Simulation summary

In7AlSb8 in Amm2, orthorhombic was studied in DFT (PBEsol), where its mean atomic volume equals 33.9 Å3/atom.
KPrS2 in R-3m, rhombohedral was studied in TM, where its magnetization M equals 0.50 μB per atom.
Sn4Zn4Te3Se5 in Cmm2, orthorhombic (Cmm2 ordering, 42% unlike pairs) was studied in r2SCAN+rVV10, where its formation energy from the elements equals -0.40 eV/atom.
Within DFT (PBEsol), Cr7Ni in Im-3m, cubic (remark: doubtful) is found to have an average DOS within approximately ±0.2 eV of the Fermi level of 0.877 states/eV per atom, a DOS spin polarization near EF of 0.38 %, an arithmetic mean of the Voigt and Reuss shear moduli of 122.1 GPa, an E_Hill of 309.8 GPa, an elastic modulus C11 of 381.6 GPa and an elastic modulus C12 of 143.4 GPa.
Bi3S3Se2 in I4/mmm, tetragonal was studied in rev-vdW-DF2, where its density equals 7.238 g/cm³, its average nearest-neighbor distance ⟨dNN⟩ equals 2.718 Å, its lattice parameter a equals 4.297 Å, its c equals 43.79 Å and its average nearest-neighbor distance at the 4-coordinate Se site equals 2.964 Å.
Co7NiGe4 in C2/m, monoclinic was studied in r2SCAN meta-GGA, where its magnetization M equals 0.57 μB per atom.
Within r2SCAN meta-GGA, CsTaI3 in P63/mmc, hexagonal is found to have a formation energy from the elements of -0.87 eV/atom.
BaIrSnO6 in P312, trigonal was studied in r2SCAN meta-GGA, where its mean atomic volume equals 15.9 Å3/atom.